{"formula": "In_ad on free-standing monolayer PdSe₂ (pentagonal)", "xc": "rev-vdW-DF2", "remark": "such values missed their lab check", "donor level (1+/0) above Ev [eV]": 0.73, "donor ionization energy (1+/0) [eV]": 0.66, "ε(+1/0) vs. vacuum [eV]": -4.87, "acceptor ionization energy (0/1-) [eV]": 1.28, "acceptor level (0/1-) below Ec [eV]": 0.11, "ε(0/-1) vs. vacuum [eV]": -4.32}
{"formula": "reaction HI* → H* + I* on Ru(0001) precovered with 1.3 hfac per nm²", "case": "1.59 nm² cell, hfac: hexafluoroacetylacetonate", "xc": "optB88-vdW//rev-vdW-DF2", "remark": "not checked against measurements", "reaction energy at infinite separation of the adsorbed species [eV]": -2.13}
{"formula": "Ga7AlAs8", "sg": "F-43m", "case": "Ag on Al's site, an ordered alloy", "xc": "r²SCAN", "remark": "the spin is unsure", "no. of unpaired e⁻ (charge -1)": 1, "no. of unpaired e⁻ (charge -2)": 0.0}
{"formula": "Ta-site Be in amorphous Ta₄N₅", "case": "site-averaged", "xc": "RPBE on r2SCAN geometries", "remark": "not checked against measurements; a learned potential made the glass", "substitution energy relative to bulk Be and bulk Ta [eV]": 0.32}
{"formula": "Hf(NMe2)4 adsorbed on GaN(10-10), with one F on each top Ga and one H on each top N", "case": "intact molecule, surface coverage 1.01 nm^-2", "xc": "r2SCAN+rVV10", "remark": "at best metastable, as a reacted form is lower in r2SCAN+rVV10", "length of the shortest adsorbate-to-surface Hf-F bond [angstrom]": 2.19, "length of the shortest adsorbate-to-surface N-Ga bond [angstrom]": 2.11, "shortest H···N hydrogen-bond distance (surface N-H donor) [angstrom]": 1.96, "largest change in Hf–N bond distance upon adsorption [angstrom]": 0.282, "largest change in C–N bond distance upon adsorption [angstrom]": 0.033, "largest change in C–H bond distance upon adsorption [angstrom]": -0.013}
{"formula": "clean Ag(111)", "case": "ordered monolayer of the sulfonic acid C4H10O3S (R-SO3H → RSO3* + ½ H2, R = butyl), molecules packed at 3.47 per nm², 1 to a cell", "xc": "rev-vdW-DF2", "remark": "this kind of calculation missed its lab check; such tilts were far too large", "chain tilt angle from the surface normal [deg]": 83}
{"formula": "otherwise adsorbate-free GaAs(110) slab with an applied in-plane strain of −3.0%", "case": "reaction CH3* + H* → CH4(g) (recombinative desorption) at two bonded surface atoms (Ga-CH3 and As-H), surface supercell of 1.27 nm²", "xc": "HSE06-D3(BJ)//r2SCAN+rVV10", "remark": "not checked against measurements", "E_rxn to fully separated products [eV]": -0.16, "ΔE_rxn (adsorbed products, before desorption) [eV]": -0.38, "energy cost of desorbing the gaseous product from the surface [eV]": 0.22}
{"formula": "amorphous Al₂O₃ with a surface OH density of 7.2 nm⁻²", "case": "C atom (in a molecule with no bond to the surface; bonded to 2 C and F; one of 2 alike) of intact adsorbed hexafluorobutadiene, adsorbate coverage of 0.90 per nm²", "xc": "HSE06 ΔSCF on r2SCAN+rVV10 geometries", "remark": "not checked against measurements; one small patch, and a learned potential made the glass; the surface is metastable, as it has a lower form", "core-level shift of C 1s relative to C bonded to 2 C and F in gaseous C₄F₆ [eV]": -1.42}
{"formula": "amorphous Ga-Zn-O with Ga:Zn = 2:1", "case": "Ga atom (bonded to 4 O; 3.87 Å from the defect) at an O vacancy holding two H (charge +2; as one H on metal and a hydroxyl; the missing O was bonded to 2 Ga and 1 Zn; nearest metals Ga at 1.8 Å, Ga at 1.9 Å, Zn at 3.2 Å, Ga at 3.4 Å and Ga at 3.5 Å)", "xc": "r²SCAN", "remark": "such values missed their lab check; a learned potential made the glass", "⁷¹Ga NMR quadrupolar coupling parameter C_Q [MHz]": -21.6, "asymmetry parameter η of the electric field gradient tensor": 0.60}
{"formula": "bixbyite Sc₂O₃", "case": "interstitial H, μ_tot(q = +1) = 0 μB, μ_tot(q = 0) = 1 μB", "xc": "HSE", "remark": "one charge is never the lowest (negative U); from an extrapolated curve; such values missed their lab check", "Franck–Condon energy EFC in final charge state 0, from the ground-state geometry of initial charge state +1 [eV]": 3.50}
{"formula": "a single Bi adatom at a B step (with a triangular microfacet) of Pd(111)", "xc": "transition-state theory on r2SCAN+rVV10 with PBEsol's prefactor", "remark": "this method missed its lab check on barriers; the slab's magnetism may be an artefact; only a scale, as the barrier is under 3 kT", "k_terrace per path for hopping (T = 250 °C) [s⁻¹]": 1.1e+11, "k_terrace per path for hopping (T = 400 °C) [s⁻¹]": 1.9e+11}
{"formula": "reaction Ni(CH2CHCH2)(Cp)* → Ni(CH2CCH2)(Cp)* + H* on Ni-terminated δ-Ni2Si(100) (axes b < a < c) precovered with 5.7 CH3 per nm²", "case": "A = 1.05 nm²", "xc": "RPBE//rev-vdW-DF2", "remark": "the layer rearranges into a higher form than its reference, and a lower one may exist; any barrier to entering the layer is left out", "ETS − E(gas-phase reactant) [eV]": 1.53}
{"formula": "reaction Ti(CH3)2Cp2* → Ti(cyclo[CCHCHCHCH])(CH3)2(Cp)* + H* on Si/Ti-terminated Ti5Si3(0001)", "xc": "optB88-vdW//rev-vdW-DF2", "remark": "this method puts whole depositions too far uphill; the program warned about an electronic state; an adsorbate's ring lies on the surface, and has nearly left its metal", "reaction energy at infinite separation of the adsorbed species [eV]": -1.44}
{"formula": "intermediate complex in the ligand exchange TiBr₄ + TiCl₄ → TiBr₃Cl + TiBrCl₃ in the gas phase", "case": "spin multiplicity 1, containing both the breaking and the forming bonds", "xc": "PW6B95-D3(BJ)//ωB97X-D3(BJ)", "remark": "not checked against measurements", "enthalpy minus the summed enthalpies of the isolated reactants, all at 298 K [kJ mol⁻¹]": 14.8}
{"formula": "3C-SiC", "sg": "F-43m", "case": "Ag on Si's site, 3C polytype, charge 0, spin 3/2, about Td symmetry, nucleus: Si with 4 C at 1.89 Å, 4.36 Å from the atom with the most spin, mean of 6 alike", "xc": "r2SCAN on HSE06 geometries", "net unpaired spin inside the atomic Voronoi polyhedron [electrons]": 0.000}
{"formula": "gas-phase protolysis Ir(MeCp)(chd) + HBr → Ir(chd)Br + MeCpH", "case": "MeCpH: 1-methylcyclopentadiene, chd: 1,3-cyclohexadiene", "xc": "ωB97X-D3(BJ)", "reaction entropy change ΔS at 298 K and a pressure of 1 bar [J/(mol K)]": 51.0, "zero-point energy correction to the reaction enthalpy [kJ mol⁻¹]": 8.5}
{"formula": "Ti substituting for Al at the coincidence interface of Al3Sc(111) with Ti-terminated TiN(111)", "case": "Al replaced by a solute atom 1.1 Å from the interface, coverage one solute per 0.87 nm², 1 and 4 surface cells matched, relative rotation 0°, TiN strained -3.4% and -3.4%", "xc": "r²SCAN", "remark": "not checked against measurements; an idealized interface, with no sites tried inside the TiN", "bulk-to-segregation-site energy difference for the solute, substitutional in bulk Al₃Sc as reference (negative = exothermic segregation) [eV]": 0.25}
{"formula": "C-doped InN (P63mc, 2.78% of In sites substituted, 8.9×10²⁰ cm⁻³)", "case": "neutral-dopant supercell, cell held at the pristine r2SCAN lattice, mirror-only site symmetry, spin-orbit coupling omitted", "xc": "r²SCAN", "remark": "the same calculation in HSE06 missed its lab check", "optical band gap widening (undoped host, same electron concentration, jellium background) [eV]": 1.728, "Drude effective mass of the pure host with as many conduction electrons on a homogeneous positive background [m0]": 0.427, "unscreened ħω_p (undoped host, same electron count, jellium background) [eV]": 1.70}
{"formula": "isomerization of the cyclic adsorbate cyclo[CCHCHCHCHCH]* to ring-opened CHCHCHCHCCH* on Cu(111)", "xc": "RPBE//rev-vdW-DF2", "remark": "not checked against measurements", "reaction energy at infinite separation of the adsorbed species [eV]": 2.14}
{"formula": "amorphous In-Zn-O with In:Zn = 1:3", "case": "O atom (bonded to 2 In and 2 Zn; to 3 In and 1 Zn without the defect; 3.28 Å from the defect) at an O vacancy (charge 0; the missing O was bonded to 1 In and 3 Zn; nearest metals Zn at 1.6 Å, Zn at 1.8 Å, Zn at 1.8 Å, In at 2.6 Å and Zn at 3.1 Å)", "xc": "HSE06 on r2SCAN geometries", "remark": "such values missed their lab check; a learned potential made the glass; the sign means little, as η is near 1", "¹⁷O quadrupolar coupling constant C_Q [MHz]": -2.83}
{"formula": "Co(CO) adsorbed on Al/Co-terminated CoAl(110) precovered with 13.2 Al per nm²", "case": "0.91 nm² cell", "xc": "rev-vdW-DF2", "d(Co_ads–Al_surf), shortest [angstrom]": 2.35, "Co–C bond distance in the adsorbate [angstrom]": 1.73, "C–O bond distance in the adsorbate [angstrom]": 1.17}
{"formula": "amorphous Ga-Zn-O with Ga:Zn = 1:5", "case": "Ga atom (with a share of the trapped electrons; neighbours O at 1.91, 1.98 and 1.99 Å; nearest metal Zn at 2.44 Å; 1.62 Å from the defect) at an O vacancy holding one H (charge -1; as H on metal; the missing O was bonded to 1 Ga and 3 Zn; nearest metals Ga at 1.6 Å, Zn at 1.8 Å, Zn at 2.1 Å, Zn at 2.7 Å and Ga at 3.2 Å)", "xc": "HSE06 ΔSCF on r2SCAN geometries", "remark": "not checked against measurements; a learned potential made the glass; metals trap two of the electrons, and in HSE06 such forms are almost never as stable as charge +1; without the cell's charged background, about 0.2 eV higher per unit of positive charge", "Ga 2p core-level binding energy shift relative to the Ga average in the defect-free film [eV]": -0.42}
{"formula": "β-Si₃N₄(0001) with 6.0 × 10¹⁴ NH₂/cm² and 6.0 × 10¹⁴ NH/cm²", "case": "etch step (*N)2(*NH)SiF + HF(g) + H2O(g) → (*N)2SiF2···*NH2 + H2O(g) (HF adding across the Si-N back bond (to *NH), with H2O as the proton's relay; biaxially strained by -4%), in-plane cell area of 1.38 nm²", "xc": "HSE06-D3(BJ)//r2SCAN+rVV10", "remark": "r2SCAN+rVV10 missed its lab check on barriers; other bonds change too", "forward barrier from the adsorbed state [eV]": 1.55, "relative TS energy (separated reactants = 0) [eV]": 0.21, "backward barrier from a reaction intermediate [eV]": 0.81, "overall Ea (max. rise from any state to a later one, incl. desorption) [eV]": 1.72}
{"formula": "amorphous InGaZnO_x (In/Ga/Zn molar ratio 3/1/2)", "case": "O atom (bonded to 2 In and 1 Ga; 3.79 Å from the defect) at interstitial H (charge -1; as a hydroxyl; nearest metals Zn at 2.4 Å, Zn at 2.5 Å, Ga at 2.9 Å, Ga at 3.2 Å and In at 3.3 Å)", "xc": "HSE06 on r2SCAN geometries", "remark": "such values missed their lab check; a learned potential made the glass; it may ionize in a larger cell; metals trap two of the electrons, and in HSE06 such forms are almost never as stable as charge +1; includes a lasting rearrangement of the glass", "¹⁷O quadrupolar coupling constant C_Q [MHz]": 3.69}